Computed values

crystal  case  functional  remark  result
amorphous form of Ga2O3  Ga atom (bonded to 5 O at 1.87 to 1.98 Å) (the higher in coupling of 2 such), quenched sample no. 6, free of defects  HSE06 on r²SCAN geometries  such values missed their lab check; a learned potential made the glass  ⁷¹Ga C_Q 19.6 MHz
amorphous gallium zinc oxide with an atomic Ga:Zn ratio of 2:1  Ga atom (bonded to 5 O; 3.67 Å from the defect) at an O vacancy holding one H (charge -1; as H on metal; the missing O was bonded to 3 Ga; nearest metals Ga at 1.5 Å, Ga at 1.7 Å, Ga at 2.1 Å, Zn at 3.6 Å and Ga at 3.6 Å)  HSE06 on r²SCAN geometries  such values missed their lab check; a learned potential made the glass; metals trap two of the electrons  ⁷¹Ga C_Q -20.6 MHz
amorphous indium gallium oxide with an atomic In:Ga ratio of 1:5  Ga atom (bonded to 4 O at 1.81 to 1.89 Å) (the lower in coupling of 2 such), quenched sample no. 3, free of defects  r2SCAN meta-GGA  such values missed their lab check; a learned potential made the glass; the sign means little, as η is near 1  ⁷¹Ga C_Q -18.0 MHz; asymmetry parameter η of the electric field gradient tensor 0.93
amorphous gallium zinc oxide with an atomic Ga:Zn ratio of 5:1  Ga atom (with a share of the trapped electrons; neighbours O at 1.91, 2.09, 2.18 and 2.27 Å; nearest metal Zn at 2.58 Å; 1.52 Å from the defect) at an O vacancy with one H 2.4 Å away (charge -1; as H on metal; the missing O was bonded to 2 Ga and 1 Zn; the metals nearest to the vacant site are Ga at 1.5 Å, Zn at 1.7 Å, Ga at 2.1 Å, Ga at 2.6 Å and Ga at 2.9 Å)  r2SCAN meta-GGA  such values missed their lab check; a learned potential made the glass; metals trap two of the electrons  ⁷¹Ga C_Q -23.1 MHz; asymmetry parameter η of the electric field gradient tensor 0.70
amorphous In-Ga-Zn oxide (In:Ga:Zn = 1:1:2)  Ga atom (bonded to 4 O; 3.51 Å from the defect) at an O vacancy (charge 0; the missing O was bonded to 2 Ga and 1 Zn; nearest metals Zn at 1.5 Å, Ga at 1.8 Å, Ga at 2.1 Å, Zn at 3.1 Å and Zn at 3.3 Å)  r2SCAN meta-GGA  such values missed their lab check; a learned potential made the glass; includes a lasting rearrangement of the glass  ⁷¹Ga C_Q -21.6 MHz; asymmetry parameter η of the electric field gradient tensor 0.47
amorphous In-Ga-Zn oxide (In:Ga:Zn = 2:3:1)  Ga atom (bonded to 4 O and 1 H; to 4 O without the defect; 1.69 Å from the defect) at interstitial H (charge -1; as H on metal; nearest metals Zn at 1.6 Å, Ga at 1.7 Å, Ga at 3.2 Å, Ga at 3.5 Å and Zn at 3.6 Å)  LAK on r²SCAN geometries  such values missed their lab check; a learned potential made the glass; usually not the lowest form at this charge  ⁷¹Ga C_Q 16.9 MHz
amorphous indium gallium oxide with an atomic In:Ga ratio of 1:2  Ga atom (bonded to 4 O; 2.88 Å from the defect) at interstitial H (charge -1; as H on metal; nearest metals Ga at 1.6 Å, Ga at 1.8 Å, Ga at 2.9 Å, Ga at 3.1 Å and In at 3.2 Å)  HSE06 on r²SCAN geometries  such values missed their lab check; a learned potential made the glass; usually not the lowest form at this charge; includes a lasting rearrangement of the glass; the sign means little, as η is near 1  ⁷¹Ga C_Q -8.1 MHz
amorphous indium gallium oxide with an atomic In:Ga ratio of 1:1  Ga atom (bonded to 4 O; 3.84 Å from the defect) at an O vacancy holding one H (charge +1; as H on metal; the missing O was bonded to 2 In and 1 Ga; nearest metals Ga at 1.7 Å, In at 2.2 Å, In at 2.3 Å, In at 3.6 Å and In at 3.7 Å)  r2SCAN meta-GGA  such values missed their lab check; a learned potential made the glass; the sign means little, as η is near 1  ⁷¹Ga C_Q -17.2 MHz; asymmetry parameter η of the electric field gradient tensor 0.96
amorphous In-Ga-Zn oxide (In:Ga:Zn = 1:3:2)  Ga atom (bonded to 4 O at 1.84 to 1.87 Å), defect-free, quenched sample 6  HSE06 on r²SCAN geometries  such values missed their lab check; a learned potential made the glass  ⁷¹Ga C_Q 19.6 MHz
amorphous In-Ga-Zn-O (In:Ga:Zn = 1:4:1)  Ga atom (bonded to 5 O; 3.39 Å from the defect) at interstitial H (charge +1; as a hydroxyl; nearest metals Ga at 2.3 Å, In at 2.8 Å, Ga at 3.0 Å, Zn at 3.1 Å and Ga at 3.2 Å)  LAK on r²SCAN geometries  such values missed their lab check; a learned potential made the glass; includes a lasting rearrangement of the glass  ⁷¹Ga C_Q -8.7 MHz
amorphous In-Ga oxide (In:Ga = 2:1)  Ga atom (bonded to 4 O; 2.47 Å from the defect) at an O vacancy (charge +2; the missing O was bonded to 3 In and 1 Ga; nearest metals In at 2.4 Å, Ga at 2.5 Å, In at 2.5 Å, In at 2.6 Å and Ga at 3.3 Å)  HSE06 on r²SCAN geometries  such values missed their lab check; a learned potential made the glass; includes a lasting rearrangement of the glass; the sign means little, as η is near 1  ⁷¹Ga C_Q 15.3 MHz
amorphous In-Ga-Zn-O (In:Ga:Zn = 1:1:4)  Ga atom (bonded to 4 O; 3.96 Å from the defect) at an O vacancy with one H 3.0 Å away (charge -1; as H on metal; the missing O was bonded to 1 In and 2 Zn; the metals nearest to the vacant site are In at 1.5 Å, Zn at 1.7 Å, Zn at 2.6 Å, Ga at 3.1 Å and Zn at 3.1 Å)  r2SCAN meta-GGA  such values missed their lab check; a learned potential made the glass; metals trap two of the electrons, and in HSE06 such forms are almost never as stable as charge +1  ⁷¹Ga C_Q 21.0 MHz; asymmetry parameter η of the electric field gradient tensor 0.75